{"formula": "Co5Cu", "sg": "No. 164", "xc": "MACE-MPA-0 (machine-learned potential)", "formation energy [eV atom⁻¹]": 0.0}
{"formula": "Hf3CN2", "sg": "No. 12", "xc": "DFT (PBEsol)", "formation energy [eV atom⁻¹]": -1.7}